| crystal | symmetry | system | theory | remark | result |
|---|---|---|---|---|---|
| Ba2HfO4 | I4/mmm, #139 | P = 15 GPa | DFT-r2SCAN | - | shear modulus (Hill average) 65.74 GPa; Young's modulus (Hill average) 176.9 GPa; elastic constant C11 363.0 GPa; elastic constant C12 104.6 GPa; elastic constant C13 113.5 GPa; elastic constant C44 30.98 GPa |
| MnZn3Te2Se2 | Cmm2 | on the lattice of MnNi3Te2Se2 | SevenNet-l3i5 (machine-learned potential) | - | shear modulus (Hill average) 23.33 GPa; Young's modulus (Hill average) 59.04 GPa; Poisson's ratio (Hill average) 0.265; longitudinal speed of sound in a polycrystal 3.281 km/s; transverse speed of sound in a polycrystal 1.854 km/s; elastic Debye temperature 225.0 K |
| La4Ni3PdO10 | P-1, #2 | - | PET-OMat-S (machine-learned potential) | - | shear modulus (Hill average) 43.69 GPa; Young's modulus (Hill average) 117.3 GPa; Poisson's ratio (Hill average) 0.342; longitudinal speed of sound in a polycrystal 5.162 km/s; transverse speed of sound in a polycrystal 2.528 km/s; elastic Debye temperature 355.3 K |
| PdPtIn3 | P2/m | - | PET-OMat-S (machine-learned potential) | - | shear modulus (Hill average) 33.38 GPa; Young's modulus (Hill average) 89.07 GPa; Poisson's ratio (Hill average) 0.334; longitudinal speed of sound in a polycrystal 3.608 km/s; transverse speed of sound in a polycrystal 1.800 km/s; elastic Debye temperature 218.6 K |
| Be4CdS5 | P3m1, #156 | - | SevenNet-0 (machine-learned potential) | - | shear modulus (Hill average) 34.84 GPa; Young's modulus (Hill average) 90.60 GPa; elastic constant C11 121.6 GPa; elastic constant C12 41.85 GPa; elastic constant C13 49.74 GPa; elastic constant C33 162.8 GPa |
| WTiSn2S8 | C2/m | - | PET-OMAD-S (machine-learned potential) | - | shear modulus (Hill average) 24.15 GPa; Young's modulus (Hill average) 59.04 GPa; Poisson's ratio (Hill average) 0.222; longitudinal speed of sound in a polycrystal 3.825 km/s; transverse speed of sound in a polycrystal 2.285 km/s; elastic Debye temperature 269.9 K |
| Ru2CoAl4 | P4/mmm, #123 | - | MACE-MPA-0 (machine-learned potential) | - | shear modulus (Hill average) 80.64 GPa; Young's modulus (Hill average) 208.4 GPa; elastic constant C11 291.8 GPa; elastic constant C12 88.73 GPa; elastic constant C13 116.1 GPa; elastic constant C33 277.2 GPa |
| CoTeBr | P3m1, #156 | in the RhTeBr lattice | r2SCAN+rVV10 | - | shear modulus (Hill average) 16.16 GPa; Young's modulus (Hill average) 38.86 GPa; elastic constant C11 94.44 GPa; elastic constant C12 20.65 GPa; elastic constant C13 5.41 GPa |
| MoW6Al | R-3m, #166 | - | PET-OMat-S (machine-learned potential) | - | shear modulus (Hill average) 106.6 GPa; Young's modulus (Hill average) 281.6 GPa; elastic constant C11 421.5 GPa; elastic constant C12 195.8 GPa; elastic constant C13 169.0 GPa; elastic constant C33 443.8 GPa |
| MgB2Se4 | I4/m, #87 | in the MgB2S4 lattice | DFT-PBEsol | - | shear modulus (Hill average) 30.04 GPa; Young's modulus (Hill average) 79.93 GPa; elastic constant C11 106.2 GPa; elastic constant C12 69.04 GPa; elastic constant C13 45.11 GPa |
| Hf2RePt | P4/mmm | - | DFT-PBEsol | doubtful: differences from other cells or methods may come from unequal k-meshes, smearings or other settings | shear modulus (Hill average) 83.29 GPa; Young's modulus (Hill average) 220.8 GPa; elastic constant C11 334.9 GPa; elastic constant C12 156.4 GPa; elastic constant C13 152.5 GPa; elastic constant C33 308.1 GPa |
| Y2S2Se | Immm, #71 | - | DFT-PBEsol | - | shear modulus (Hill average) 26.24 GPa; Young's modulus (Hill average) 67.75 GPa; highest zone-centre vibration of the computed cell 305.1 cm⁻¹; Poisson's ratio (Hill average) 0.291; longitudinal speed of sound in a polycrystal 4.723 km/s; transverse speed of sound in a polycrystal 2.564 km/s |